Calculated properties

[r2SCAN with semicore states] amorphous InGaZnO4 of low density (4.75 g/cm³), Zn atom (bonded to 4 O at 1.90 to 2.01 Å), defect-free, quenched sample 8 (remark: such values missed their lab check; a learned potential made the glass): quadrupole coupling C_Q of ⁶⁷Zn = -12.2 MHz